Simulation summary

formula & space group & system & method & result \\
\hline
tetragonal ordered CdS₀.₂₅Se₀.₅Te₀.₂₅ & I4̄2m & - & HLE17 & calculated minimum vertical band gap 1.485 eV \\
tetragonal GaTiZr₄ & P4/mmm & - & PBEsol+DMFT & maximum long-time d-shell magnetic moment in the paramagnetic phase 0.231 μ_B; max. instantaneous d moment 1.664 μ_B; ratio of the quasiparticle effective mass to the band mass 1.059 \\
trigonal ordered AlSe₀.₅S₀.₅ & P3m1 & in the Ga₂SeS lattice & DD-PBE0 & calculated electronic band gap 2.3 eV \\
trigonal ordered In₀.₅Al₀.₅N & P3m1 & - & PET-OMAD-S (machine-learned potential) & second-order elastic constant C44 58.78 GPa; Poisson's ratio (Hill) 0.307; HV (empirical estimate) 10.67 GPa; speed of sound (longitudinal, polycrystalline) 6.816 km s⁻¹; aggregate shear-wave velocity VS 3.598 km s⁻¹; Debye temperature ΘD from the average sound velocity 510.4 K \\
monoclinic Ag₂CdSeSiTe₃ & Cm & -3.6% (100) biaxial strain, out-of-plane dimension fixed & hybrid DFT (HSE06) & min. optical phonon freq. at Γ (imag. as negative) 20.62 cm-1 \\
monoclinic ordered In₀.₂₅Al₀.₇₅N & Pm & (010) in-plane biaxial strain of +2% & hybrid DFT (HSE06) & calculated minimum vertical band gap 3.025 eV \\
orthorhombic Cl₂LiTl & Cmcm & +3% (010) biaxial strain, out-of-plane dimension fixed & SOGGA & one-third of the trace of the high-frequency dielectric tensor 3.527; directionally averaged long-wavelength refractive index 1.878 \\
tetragonal FeRh₂Ti₃ & P4/mmm & - & HSE03 & calculated electronic band gap 0.0 eV \\
rhombohedral ordered In₀.₄Ga₀.₄Al₀.₂As & R3m & - & PET-MAD-S 1.6 (machine-learned potential) & VRH shear modulus G 32.50 GPa; VRH-averaged elastic modulus E 82.66 GPa; second-order elastic constant C11 107.7 GPa; second-order elastic constant C12 38.18 GPa; second-order elastic constant C13 32.44 GPa; second-order elastic constant C33 121.7 GPa \\
orthorhombic ordered Mg₀.₈₇₅Cd₀.₁₂₅O & Cmmm & in the Mg₇ZnO₈ lattice & DD-r2SCANH & calculated electronic band gap 6.2 eV \\
ZnTeO4 & P2/c & +1.2% biaxial strain in the (010) plane & hybrid DFT (HSE06) & min. optical phonon freq. at Γ (imag. as negative) 102.9 cm-1 \\
orthorhombic ordered Ga₀.₅Al₀.₅P₀.₅Sb₀.₅ & Pmm2 & +3% (010) biaxial strain, out-of-plane dimension fixed & SCAN0 & calculated electronic band gap 1.3 eV \\